Calculated properties

HSE06 ΔSCF on r²SCAN+rVV10 geometries run on bare monoclinic-phase ZrO₂ (-111) substrate, surface Zr atom (bonded to 6 O, and to F of the adsorbate; 1.6 Å below the adsorbate-free surface's top heavy atom; one of 3 alike) beside the adsorbed product of the step WF5* → WF4* + F* (earlier: WF6 dissociates at its bond to F), θ = 0.75 nm⁻² (remark: its lab check passed, but had no case like this; the product may have lower forms; less sure for a transition metal in a compound) finished: Zr 3d5/2 relative binding energy (substrate line set to zero) = 0.34 eV